{"compound": "α-cristobalite SiO2(101) with a single-silanol density of 4.9 nm⁻²", "system": "loss peak (mostly the Si-O stretch of O bonded to Hf and Si) in the infrared difference spectrum (after less before, reacting groups only, field normal to the surface, 20 cm-1 line width) of the step O-HfCl3* + H2 → O-HfHCl2* + HCl (earlier: HfCl4 binds at O-H and loses Cl as HCl), simulation cell of 1.6 nm²", "method": "r²SCAN+rVV10", "remark": "such values missed their lab check in r2SCAN+rVV10; the product may have lower forms", "ν̃_harm [cm⁻¹]": 1026}
{"compound": "O-site F dopant in a-InGaZnO4 (270 K/ps quench)", "system": "averaged across sites", "method": "r²SCAN + transition-state theory", "remark": "a learned potential made the glass; not checked against measurements; a lower hop is often missed; one hop doesn't show how mobile it is; leaves out hops that are too fast for the theory, which lowers the mean", "log10 of the F hopping rate in s⁻¹ over the lowest barrier, charge state +1, at 100 °C": -5.0, "log10 of the F hopping rate in s⁻¹ over the lowest barrier, charge state +1, at 250 °C": 0.2, "log10 of the F hopping rate in s⁻¹ over the lowest barrier, charge state +1, at 400 °C": 3.1}
{"compound": "the gas-phase abstraction Cu(hfac)(cod) + H → Cu(cyclo[CH2CH2CHCHCH2CHCHCH])(hfac) + H2", "system": "cod: 1,5-cyclooctadiene, hfac: hexafluoroacetylacetonate", "method": "ωB97X-D3(BJ)", "entropy change of the reaction at 298 K and 1 bar [J/(mol K)]": 24.9, "zero-point vibrational energy contribution to the heat of reaction [kJ mol⁻¹]": -9.9}
{"compound": "wurtzite ZnO with Na on 8.33% of the cation sites and compensating vacancies on 4.17% of the O sites", "system": "stress-free, one quasi-random Zn44Na4O46 cell", "method": "r²SCAN+rVV10", "Zn effective coordination number": 3.9, "mean bond distance of Zn to its bonded neighbours [Å]": 1.960, "Na effective coordination number": 3.4, "mean bond distance of Na to its bonded neighbours [Å]": 2.195, "O effective coordination number": 3.9, "mean bond distance of O to its bonded neighbours [Å]": 1.967}
{"compound": "baddeleyite-type HfO2", "system": "Cu_{i}–Sn_{Hf} complex, charge -1, atom: Cu with 3 O at 1.95 to 2.07 Å, 1 Sn at 2.42 Å and 3 Hf at 2.71 to 2.85 Å, part of the defect", "method": "PBEsol ΔSCF on r²SCAN geometries", "remark": "such values missed their lab check, which had only other elements", "Cu 2p binding energy minus that of copper substituting for hafnium in charge state -3 [eV]": 2.30}
{"compound": "amorphous mixed oxide of indium, gallium and zinc in the atomic proportions 1:1:2", "system": "O atom (bonded to 2 In and 2 Zn; 2.90 Å from the defect) at an O vacancy holding one H (charge +1; as H on metal; the missing O was bonded to 2 In and 2 Zn; nearest metals Zn at 1.7 Å, In at 2.2 Å, In at 2.5 Å, Zn at 2.7 Å and Ga at 3.2 Å)", "method": "HSE06 on r²SCAN geometries", "remark": "such values missed their lab check; a learned potential made the glass", "C_Q (e²qQ/h) of ¹⁷O [MHz]": 2.57}
{"compound": "BN", "system": "B primary knock-on atom (PKA), hexagonal BN structure, bonded to 3 N, 192-atom cell at 0 K, at r2SCAN+rVV10's lattice, kicked about 3° off [0001], 88° from pointing at a bonded neighbour, on a line that passes 0.2 Å from the N atom 3.2 Å ahead", "method": "r²SCAN molecular dynamics", "remark": "not checked against measurements; from the kinematics of one head-on collision with a free atom", "E_min of H ions to transfer E_d (any surviving defect) [eV]": 120, "E_min of He ions to transfer E_d (any surviving defect) [eV]": 47.4, "E_min of B ions to transfer E_d (any surviving defect) [eV]": 37.4, "E_min of F ions to transfer E_d (any surviving defect) [eV]": 40.5, "E_min of Ar ions to transfer E_d (any surviving defect) [eV]": 55.8, "E_min of As ions to transfer E_d (any surviving defect) [eV]": 84.9}
{"compound": "Zn/Sn co-doped rocksalt GaN with 25% Zn and 25% Sn on the cation sites", "system": "zero pressure, one Ga24Zn12Sn12N48 SQS", "method": "LDA", "remark": "the same calculation in r2SCAN+rVV10 missed its lab check", "energy difference from the wurtzite phase, E − E_wurtzite [meV per formula unit]": 590.1}
{"compound": "H-precovered Ir(211) (9.1 H per nm²) with adsorbed H2", "system": "A = 1.09 nm²", "method": "rev-vdW-DF2", "remark": "this method missed its lab check on clean surfaces; an adsorbed state may be short-lived; it may split as it lands", "change in adsorption energy relative to the clean surface (positive = weaker binding) [eV]": -0.01}
{"compound": "amorphous Ga-Zn oxide (Ga:Zn = 2:1)", "system": "H atom (of a hydroxyl; nearest O at 1.015 and 1.61 Å; its O has Ga at 1.88 Å (which has 4 O), Ga at 1.88 Å (4 O)) at interstitial H (charge +1; as a hydroxyl; nearest metals Ga at 2.4 Å, Ga at 2.6 Å, Zn at 2.6 Å, Ga at 2.6 Å and Zn at 3.2 Å)", "method": "LAK on r²SCAN geometries", "remark": "such values missed their lab check, which had only other elements; a learned potential made the glass", "²H NMR quadrupolar coupling parameter C_Q [MHz]": 0.159, "asymmetry η_Q of the quadrupole coupling tensor": 0.12}
{"compound": "InN", "system": "Nb_{In} defect", "method": "HSE06", "remark": "a further charge may be stable; this method missed its lab check", "highest thermodynamically stable charge state [e]": 2, "minimum stable charge state [e]": 0.00}
{"compound": "amorphous In-Ga oxide (In:Ga = 1:2)", "system": "Ga atom (bonded to 5 O; to 4 O without the defect; 3.91 Å from the defect) at interstitial H (charge -1; as H on metal; nearest metals Ga at 1.7 Å, In at 1.9 Å, Ga at 3.0 Å, Ga at 3.3 Å and In at 3.3 Å)", "method": "LAK on r²SCAN geometries", "remark": "such values missed their lab check; a learned potential made the glass; usually not the lowest form at this charge", "⁷¹Ga quadrupolar coupling constant C_Q [MHz]": -21.8}
{"compound": "monoclinic ZrO2", "space_group": "P2_1/c", "system": "Nb_{Zr}–Cl_{O} complex, charge -1, spin 1/2, on the O site with 3 Zr at a mean 2.09 Å, about C1 symmetry, nucleus: O with 3 Zr at 2.05 to 2.16 Å, 3.42 Å from the atom with the most spin", "method": "DD-PBE0 on HSE06 geometries", "¹⁷O Fermi contact term [MHz]": -4.25, "¹⁷O dipolar hyperfine coupling T (A∥ = a_iso + 2T) [MHz]": -1.79, "eQV_zz/h at the ¹⁷O nucleus [MHz]": -0.58, "atomic spin population (Voronoi partitioning) [electrons]": 0.018}
{"compound": "O dangling bond (backed by one Si) with added H near the interface of SiO2 on Si(111)", "system": "4.2 Å into the a-SiO2 from interface 1", "method": "HISS", "remark": "one site in one model; the defect moves or rebonds away from this site; its rebonding leaves an atom further out short of a bond; a lower structure may be missing; the same calculation in HSE06 missed its lab check", "binding energy of H relative to a free H atom (positive if bound), charge state 0 before and after binding [eV]": 2.70, "binding energy referenced to a single H atom in vacuum (Fermi level midway between the Si VBM and CBM, positive for exothermic binding) [eV]": 2.70, "hydrogen binding energy referenced to the free atom for a Fermi level at the silicon conduction band edge (positive when bound) [eV]": 2.70}
{"compound": "wurtzite BeO", "space_group": "P63mc", "system": "B on Be's site next to F on O's site, in its lowest form at each charge", "method": "DD-r²SCAN", "remark": "not checked against measurements", "acceptor ionization energy (0/-1) [eV]": 8.93, "pressure coefficient of the (0/-1) charge transition level with respect to the valence band edge [meV/GPa]": 34, "pressure derivative of the (0/-1) level depth below the conduction-band minimum [meV/GPa]": 17}
{"compound": "clean adatom-bearing Si(111)-2×2", "system": "band of the Si-B stretch of BH3 bonded to Si (one mode per cell) at the reacting site after the step B2H6(g) → BH3* + BH3(g) (at an adatom and the nearest rest atom (bare Si and bare Si)), simulation cell of 1.5 nm²", "method": "PBEsol", "remark": "not checked against measurements; the product may have lower forms", "I_IR per cell (E ⊥ surface) [km/mol]": 4.4}
{"compound": "reaction of H3O⁺(aq) with the SiO2 model cluster Si(OH)2F-OSi(OH)3 that hydrolyzes the Si–O bond", "system": "2 additional explicit H₂O, etchant at 1 mol L⁻¹, associative reaction path", "method": "LC-ωPBE-D3(BJ)/SMD//B3LYP-D4", "remark": "this method missed its lab check; probably too high, as the hydronium must stay beside the bond", "free energy of the pre-reaction complex with respect to the isolated reactants at 25 °C [kJ mol⁻¹]": 25.2, "ΔG‡(TS1) vs. separated reactants (Si–O formation, 25 °C) [kJ mol⁻¹]": 61.2, "relative free energy ΔG of the adduct IM1 at 25 °C (separated reactants taken as zero) [kJ mol⁻¹]": 54.6, "free energy of the hydrogen-transfer transition state TS2 with respect to the isolated reactants at 25 °C [kJ mol⁻¹]": 83.1, "Gibbs free energy of the second intermediate (adduct) relative to the separated reactants at 25 °C [kJ mol⁻¹]": 79.8, "relative Gibbs energy of the post-reaction complex (25 °C, separated reactants as zero) [kJ mol⁻¹]": 50.6}
{"compound": "gaseous SnMeF", "system": "name: fluoro(methyl)tin", "method": "G0W0@ωB97X-D3(BJ)//ωB97X-D3(BJ)", "binding energy of occupied level 1, counted from the highest, with levels of like energy grouped [eV]": 9.0}
{"compound": "N vacancy near the interface of Si3N4 deposited on the polar faces of Al0.25Ga0.75N", "system": "5.5 Å into the a-Si3N4 layer from interface 1 with the (0001) metal face of Al0.25Ga0.75N, bonded to 3 Si", "method": "TASK", "remark": "one site in one model; the defect moves or rebonds away from this site; the same calculation in HSE06 missed its lab check", "ε(+1/-1) − E_VBM, Al0.25Ga0.75N [eV]": 2.22}
{"compound": "non-crystalline Ga2O3", "system": "O atom (neighbours Ga at 1.84 Å (which has 4 O), Ga at 1.89 Å (5 O), Ga at 1.97 Å (5 O); H at 2.25 Å; 2.24 Å from the defect) at interstitial H (charge -1; as H on metal; nearest metals Ga at 1.5 Å, Ga at 2.4 Å, Ga at 3.1 Å, Ga at 3.2 Å and Ga at 3.3 Å)", "method": "r2SCAN", "remark": "not checked against measurements; a learned potential made the glass; usually not the lowest form at this charge; without the cell's charged background, about 0.2 eV higher per unit of positive charge; with the core hole its sign may differ", "initial-state chemical shift of the O 1s binding energy from its mean in the defect-free film [eV]": -0.57, "initial-state O 1s core-level binding energy shift relative to the same atom in the defect-free structure [eV]": -1.16}
{"compound": "Si–F bond cleavage in Si(OH)3-F by H2O in aqueous solution", "system": "+6 explicit H2O, pure H2O, associative", "method": "ωB97M-V/SMD//B3LYP-D4", "remark": "this method missed its lab check", "contribution of the gas-phase electronic energy to Δ‡G at T = 25 °C [kJ mol⁻¹]": -16.7, "implicit-solvent correction to the activation free energy at 25 °C [kJ mol⁻¹]": 16.1, "ΔZPE term of the free-energy barrier ΔG‡ at 25 °C [kJ mol⁻¹]": 14.1, "thermal enthalpy part of the Gibbs energy barrier at 25 °C [kJ mol⁻¹]": -7.6, "contribution of the entropy of activation to ΔG‡ at 25 °C (−TΔS‡) [kJ mol⁻¹]": 62.0}
{"compound": "surface reaction TaCl5_ad → TaCl4_ad + Cl_ad on Al-terminated Al3Ta(110) in the presence of 17.2 coadsorbed H per nm²", "system": "A = 1.4 nm²", "method": "r²SCAN+rVV10//rev-vdW-DF2", "remark": "the same calculation in rev-vdW-DF2 missed its lab check on clean surfaces' barriers; the surface itself rearranges; the search may have missed a lower arrangement of the layer; may include a further rebuilding of the surface; it binds differently on the clean surface", "change in transition-state energy from the clean surface, with both energies relative to the gas [eV]": 0.50}
{"compound": "amorphous In-Zn mixed oxide with a molar In-to-Zn ratio of 1:3", "system": "Zn atom (bonded to 4 O; 3.65 Å from the defect) at interstitial H (charge -1; as H on metal; nearest metals In at 1.8 Å, Zn at 2.5 Å, Zn at 2.6 Å, Zn at 2.7 Å and Zn at 3.2 Å)", "method": "LAK on r²SCAN geometries", "remark": "such values missed their lab check; a learned potential made the glass; usually not the lowest form at this charge", "⁶⁷Zn NMR quadrupolar coupling parameter C_Q [MHz]": -16.7}
{"compound": "free-standing 2H-WSe2 monolayer with Te replacing one Se atom and a neighbouring Se atom missing from the same plane", "method": "HSE06", "remark": "a lower bound, as the guest's own compounds aren't counted; not checked against measurements", "neutral defect formation energy under W-rich conditions, with μ_Te referenced to solid Te [eV]": 1.78, "neutral defect formation energy under Se-rich conditions, with μ_Te referenced to solid Te [eV]": 3.72}
{"compound": "MgCl2(s)", "space_group": "R-3m", "system": "etch reaction MgCl2(s) + 2 CH3COOH(g) → Mg(CH3COO)2(g) + 2 HCl(g)", "method": "rev-vdW-DF2//r²SCAN+rVV10", "remark": "only r2SCAN+rVV10 has a lab check's verdict", "energy change of the overall reaction per etched atom [eV]": 1.93}
{"compound": "an SnS-type monolayer of SiGeTe2 (Si and Te above, Ge and Te below)", "system": "relaxed from a polar start", "method": "r²SCAN+rVV10", "remark": "not checked against measurements; another form is lower than the polar one", "computed band-gap energy [eV]": 0.66}
{"compound": "undercoordinated O with one Si neighbor near the interface of amorphous SiO2 on monolayer MoS2", "system": "2.4 Å into the a-SiO2 from interface 2", "method": "HSE06+D3(BJ)", "remark": "one site in one model; this method missed its lab check", "energy separation from the monolayer MoS2 VBM up to the (0/-1) transition level [eV]": 0.58}
{"compound": "AlN", "system": "Li_{Al}–Ca_{Al} complex, charge 0, spin 1/2, about C1 symmetry, nucleus: N with 4 Al at 1.88 to 1.90 Å, 3.49 Å from the atom with the most spin", "method": "HSE06", "local p-channel spin population (PAW-sphere projection) [electrons]": 0.019}
{"compound": "an As vacancy near the interface of HfO2 on In-terminated InAs(001)", "system": "1.9 Å into the InAs from interface 1, the upper cation-terminated (001) face of InAs against HfO2, at a site bonded to 4 In", "method": "HISS", "remark": "one site in one model; includes a wider rearrangement of the stack; not converged with the cell's size; the same calculation in HSE06 missed its lab check", "effective correlation energy U_eff at charge state 0 [eV]": -0.23, "effective correlation energy U_eff at charge state -1 [eV]": 0.65, "effective correlation energy U_eff at charge state -2 [eV]": -0.24, "effective correlation energy U_eff at charge state -3 [eV]": 1.16}
{"compound": "Ir interstitial in a-Ta3N5", "system": "charge state +2, E_F at midgap, averaged over the lowest-energy site of each cell", "method": "r²SCAN+rVV10 on r²SCAN geometries", "remark": "not checked against measurements; a learned potential made the glass; charge or spin leaves the guest in some cells", "solution energy relative to bulk Ir [eV]": 0.15, "E_sol vs. isolated Ir atom [eV]": -7.42}
{"compound": "Si2N2O", "space_group": "Cmc2_1", "system": "P_{Si}–F_{O} complex, q = +1, S = 1/2, approximately C1 symmetry", "method": "r²SCAN on HSE06 geometries", "net spin magnetization summed over all F sites [electrons]": 0.00, "net spin magnetization summed over all N sites [electrons]": 0.39, "net spin magnetization summed over all O sites [electrons]": 0.06, "net spin magnetization summed over all P sites [electrons]": 0.53, "net spin magnetization summed over all Si sites [electrons]": 0.02}
{"compound": "inward diffusion of B at the Ni-terminated δ-Ni2Si(100) surface", "system": "axes b < a < c, 1.9 B atoms/nm², from its most stable site on the surface to that up to 2.15 Å deep", "method": "rev-vdW-DF2 + harmonic transition-state theory", "remark": "not checked against measurements", "decimal logarithm of the rate constant k in reciprocal seconds at 200 °C": 5.3, "decimal logarithm of the rate constant k in reciprocal seconds at 300 °C": 6.6, "decimal logarithm of the rate constant k in reciprocal seconds at 400 °C": 7.5}